With DFT (PBE), we obtain for orthorhombic ordered GaAs$_{0.2}$Sb$_{0.8}$ [Imm2] (+1.5% strain along the [100] axis, no transverse cell relaxation) an average nearest-neighbor distance ⟨d$_{NN}$⟩ of 2.628 Å, a minimum distance from Sb to its nearest neighbors of 2.686 Å and a maximum distance from Sb to its first-shell neighbors of 2.704 Å.
Calculations on orthorhombic ordered Zr$_{0.5}$Hf$_{0.5}$Si [Pmmn] (in the unit cell of ZrTiSi$_2$) with DFT (PBEsol) yield an average nearest-neighbor distance ⟨d$_{NN}$⟩ of 2.620 Å and a mean distance between the hafnium site and the 10 closest atoms of 2.800 Å.
With DFT (PBEsol), we obtain for trigonal MnFeCo$_4$Ni$_2$ [P3m1] (ε$_{biax}$ = +2% in the (0001) plane, all other strains zero) an average nearest-neighbor distance ⟨d$_{NN}$⟩ of 2.436 Å, a minimum distance from Mn to its nearest neighbors of 2.389 Å and a maximum distance from Mn to its first-shell neighbors of 2.502 Å.
With DFT (PBEsol), we obtain for m-ZrO$_2$ (+2.4% strain along the [100] axis, no transverse cell relaxation) an average nearest-neighbor distance ⟨d$_{NN}$⟩ of 2.097 Å, a minimum distance from Zr to its nearest neighbors of 2.061 Å and a maximum distance from Zr to its first-shell neighbors of 2.280 Å.
With DFT (PBEsol), we obtain for Sn2GeSi3N8 [Pm] (-3% biaxial strain in the (001) plane, other dimensions held) an average nearest-neighbor distance ⟨d$_{NN}$⟩ of 1.769 Å, a minimum distance from Ge to its nearest neighbors of 1.805 Å and a maximum distance from Ge to its first-shell neighbors of 1.838 Å.
With r2SCAN+D3(BJ), we obtain for rhombohedral WSSe [R3m] an average nearest-neighbor distance ⟨d$_{NN}$⟩ of 2.448 Å and a mean distance between the tungsten site and the 6 closest atoms of 2.467 Å.
With DFT (PBEsol), we obtain for In8P3As2Sb3 [Pm] (+3% biaxial strain in the (100) plane, other dimensions held) an average nearest-neighbor distance ⟨d$_{NN}$⟩ of 2.661 Å, a minimum distance from In to its nearest neighbors of 2.586 Å and a maximum distance from In to its first-shell neighbors of 2.878 Å.
With DFT (PBE), we obtain for trigonal AuAg$_2$In [P3m1] (ε$_{biax}$ = +2.4% in the (11$\bar{2}$0) plane, all other strains zero) an average nearest-neighbor distance ⟨d$_{NN}$⟩ of 2.963 Å, a minimum distance from In to its nearest neighbors of 3.034 Å and a maximum distance from In to its first-shell neighbors of 3.142 Å.
Calculations on HgSnSb₂Te₅ [No. 156] (fixed HgGeSb₂Te₅ cell) with rev-vdW-DF2 yield an average nearest-neighbor distance ⟨d$_{NN}$⟩ of 3.044 Å and a mean distance between the tin site and the 6 closest atoms of 3.105 Å.
With DFT (PBEsol), we obtain for orthorhombic Ti$_2$PtNiSi$_2$ [Pmn2$_1$] (ε$_{biax}$ = +1.5% in the (010) plane, all other strains zero) an average nearest-neighbor distance ⟨d$_{NN}$⟩ of 2.452 Å, a minimum distance from Ni to its nearest neighbors of 2.372 Å and a maximum distance from Ni to its first-shell neighbors of 2.909 Å.
With r2SCAN meta-GGA, we obtain for orthorhombic Ba$_2$SnPbO$_6$ [Cmmm] (in the unit cell of Ba$_2$SnTiO$_6$) an average nearest-neighbor distance ⟨d$_{NN}$⟩ of 2.188 Å and a mean distance between the lead site and the 4 closest atoms of 2.054 Å.
Calculations on hexagonal CrSb [P6$_3$/mmc] (in the unit cell of CrAs) with DFT (PBEsol) yield an average nearest-neighbor distance ⟨d$_{NN}$⟩ of 2.485 Å and a mean distance between the antimony site and the 6 closest atoms of 2.485 Å.
With DFT (PBE), we obtain for monoclinic In$_3$Al$_4$P$_5$As$_2$ [Cm] (strained +1.2% in shear between [001] and [010]) an average nearest-neighbor distance ⟨d$_{NN}$⟩ of 2.444 Å, a minimum distance from Al to its nearest neighbors of 2.384 Å and a maximum distance from Al to its first-shell neighbors of 2.480 Å.
With DFT (PBEsol), we obtain for monoclinic ordered W$_{0.75}$Mo$_{0.25}$Si$_2$ [P2/m] (+2.4% strain along the [001] axis, no transverse cell relaxation) an average nearest-neighbor distance ⟨d$_{NN}$⟩ of 2.599 Å, a minimum distance from W to its nearest neighbors of 2.610 Å and a maximum distance from W to its first-shell neighbors of 2.671 Å.
Calculations on a nanosheet of LiNiI$_4$ with DFT-LDA yield an average nearest-neighbor distance ⟨d$_{NN}$⟩ of 2.628 Å, a thickness between the outermost atoms of 3.145 Å, a cell length a of 3.801 Å, a lattice parameter b of 6.666 Å and a mean distance between the nickel site and the 6 closest atoms of 2.618 Å.
Calculations on AgCuAu2Sn2 [Cmcm] (+2.4% biaxial strain in the (001) plane, other dimensions held) with DFT (PBE) yield an average nearest-neighbor distance ⟨d$_{NN}$⟩ of 2.797 Å, a minimum distance from Sn to its nearest neighbors of 2.838 Å and a maximum distance from Sn to its first-shell neighbors of 3.235 Å.
Calculations on Zn₄Hg₂SeSTe₄ [C2] (fixed Cd₄Hg₂SeSTe₄ cell) with r2SCAN meta-GGA yield an average nearest-neighbor distance ⟨d$_{NN}$⟩ of 2.683 Å and a mean distance between the zinc site and the 4 closest atoms of 2.725 Å.
With DFT (PBEsol), we obtain for cubic TaPd$_3$ [Pm$\bar{3}$m] (in the unit cell of TaRh$_3$) an average nearest-neighbor distance ⟨d$_{NN}$⟩ of 2.720 Å and a mean distance between the palladium site and the 12 closest atoms of 2.720 Å.
With DFT-LDA, we obtain for OsCoSb4 [P2/m] (+2% biaxial strain in the (001) plane, other dimensions held) an average nearest-neighbor distance ⟨d$_{NN}$⟩ of 2.552 Å, a minimum distance from Sb to its nearest neighbors of 2.519 Å and a maximum distance from Sb to its first-shell neighbors of 2.949 Å.
With DFT (PBEsol), we obtain for tetragonal YGaAl$_2$N$_4$ [P$\bar{4}$2m] (+1% strain along the [001] axis, no transverse cell relaxation) an average nearest-neighbor distance ⟨d$_{NN}$⟩ of 1.976 Å, a minimum distance from Ga to its nearest neighbors of 2.008 Å and a maximum distance from Ga to its first-shell neighbors of 2.008 Å.
Calculations on orthorhombic SrZnF$_4$ [Cmc2$_1$] (in the unit cell of BaZnF$_4$) with r2SCAN meta-GGA yield an average nearest-neighbor distance ⟨d$_{NN}$⟩ of 2.099 Å and a mean distance between the strontium site and the 9 closest atoms of 2.676 Å.
With DFT (PBEsol), we obtain for rhombohedral ordered In$_{0.5}$Ga$_{0.5}$As$_{0.5}$Sb$_{0.5}$ [R3m] (in the unit cell of InGaPSb) an average nearest-neighbor distance ⟨d$_{NN}$⟩ of 2.560 Å and a mean distance between the arsenic site and the 4 closest atoms of 2.541 Å.
With DFT (PBE), we obtain for ReMn5Pt2 [P4/mmm] (+3% biaxial strain in the (001) plane, other dimensions held) an average nearest-neighbor distance ⟨d$_{NN}$⟩ of 2.664 Å, a minimum distance from Pt to its nearest neighbors of 2.652 Å and a maximum distance from Pt to its first-shell neighbors of 2.750 Å.
With DFT (PBE), we obtain for hexagonal Ti$_2$Ga [P6$_3$/mmc] (+2% strain along the [11$\bar{2}$0] axis, no transverse cell relaxation) an average nearest-neighbor distance ⟨d$_{NN}$⟩ of 2.666 Å, a minimum distance from Ti to its nearest neighbors of 2.631 Å and a maximum distance from Ti to its first-shell neighbors of 2.990 Å.
With DFT (PBEsol), we obtain for orthorhombic TiPtSi [Pnma] (in the unit cell of TiCoSi) an average nearest-neighbor distance ⟨d$_{NN}$⟩ of 2.316 Å and a mean distance between the platinum site and the 4 closest atoms of 2.320 Å.
Calculations on rhombohedral Sc$_6$GaN$_7$ [R$\bar{3}$m] (in the unit cell of Sc$_6$InN$_7$) with DFT (PBEsol) yield an average nearest-neighbor distance ⟨d$_{NN}$⟩ of 2.242 Å and a mean distance between the gallium site and the 6 closest atoms of 2.196 Å.
With DFT (PBE), we obtain for rhombohedral RuPdSi$_4$ [R$\bar{3}$m] (ε$_{biax}$ = +1% in the (0001) plane, all other strains zero) an average nearest-neighbor distance ⟨d$_{NN}$⟩ of 2.462 Å, a minimum distance from Si to its nearest neighbors of 2.407 Å and a maximum distance from Si to its first-shell neighbors of 2.720 Å.
Calculations on monoclinic ordered SnS$_{0.25}$Te$_{0.75}$ [Pm] (in the unit cell of Ge$_4$STe$_3$) with DFT (PBEsol) yield an average nearest-neighbor distance ⟨d$_{NN}$⟩ of 2.854 Å and an average distance from the Sn site to its first coordination shell of 2.912 Å.
Calculations on orthorhombic Ba$_2$SrTi$_3$O$_9$ [Cmmm] (ε$_{biax}$ = +2% in the (001) plane, all other strains zero) with DFT (PBEsol) yield an average nearest-neighbor distance ⟨d$_{NN}$⟩ of 2.155 Å, a minimum distance from Ba to its nearest neighbors of 2.816 Å and a maximum distance from Ba to its first-shell neighbors of 2.886 Å.
Calculations on orthorhombic ordered Hf$_{0.5}$Zr$_{0.5}$O$_2$ [Pmmn] (strained +4.5% in shear between [100] and [001]) with DFT (PBEsol) yield an average nearest-neighbor distance ⟨d$_{NN}$⟩ of 2.061 Å, a minimum distance from Hf to its nearest neighbors of 2.051 Å and a maximum distance from Hf to its first-shell neighbors of 2.068 Å.
With DFT (PBEsol), we obtain for LaScS3 [Pnma] (-2.25% biaxial strain in the (010) plane, other dimensions held) an average nearest-neighbor distance ⟨d$_{NN}$⟩ of 2.557 Å, a minimum distance from La to its nearest neighbors of 2.807 Å and a maximum distance from La to its first-shell neighbors of 3.260 Å.
With DFT (PBEsol), we obtain for PbSiGe2 [P-4m2] (+3% shear strain between [100] and [001]) an average nearest-neighbor distance ⟨d$_{NN}$⟩ of 2.502 Å, a minimum distance from Ge to its nearest neighbors of 2.444 Å and a maximum distance from Ge to its first-shell neighbors of 2.690 Å.